Computed values

Calculations on AlGaN2 (space group P3m1, no. 156) with DFT-r2SCAN yield a V/N of 10.9 A^3/atom.

With DFT-r2SCAN, we obtain for Pt3PdGeSi3 (space group Pm, no. 6) ((010) in-plane biaxial strain of +0.5%) a V/N of 15.4 A^3/atom.